{"formula": "PbCdSTe", "sg": "R3m", "xc": "PBEsol", "remark": "without LO-TO splitting", "highest optical phonon frequency at Γ [cm-1]": 227}
{"formula": "ScZrRuAu", "sg": "P4mm", "xc": "MACE-MPA-0 (machine-learned potential)", "remark": "without LO-TO splitting", "highest optical phonon frequency at Γ [cm-1]": 228}
{"formula": "Al2Ga2P2NSb", "sg": "Pmm2", "xc": "r2SCAN", "remark": "without LO-TO splitting", "highest optical phonon frequency at Γ [cm-1]": 531}
{"formula": "SrCd2O3", "sg": "Immm", "xc": "PBEsol", "remark": "without LO-TO splitting", "highest optical phonon frequency at Γ [cm-1]": 556}